Computed values

* single Ir adatom at a B-type step on Ir(111) with 50% Sn in the edge row, at every other site: r²SCAN+rVV10 (remark: the adatom is metastable, as it's lower once it enters or rearranges the surface; the added element's arrangement is assumed) relative energy of the lower-edge step site (terrace = 0) -1.093 eV